Computed values

Mn (Fm-3m), at p = 10 GPa; RPA@PBEsol (remark: doubtful: it includes the strain energy of another functional's geometry); enthalpy difference with respect to the P63/mmc structure 18.65 meV atom⁻¹